Q: What does DFT (PBE) give for Sr<sub>2</sub>PdO<sub>3</sub> in Immm, #71 (+1.5% biaxial strain in the (100) plane)?
A: The elastic strain energy is 5.564 meV atom⁻¹ and the avg. in-plane stress (+ = tension) is 3.889 GPa.